First-principles data

Crystal  Space group  Method  Remark  Result
Pt10FeNi  P2/m  r2SCAN+rVV10  not the ground state  net magnetization 0.55 Bohr magnetons per atom
C10F22  P-1  rVV10  -  incompressibility 15 GPa